Simulation summary

Within r2SCAN meta-GGA, Cu$_{2}$BaO$_{4}$ in P4/mnc is found to have a shear modulus of 26 GPa and a Young's modulus of 68 GPa.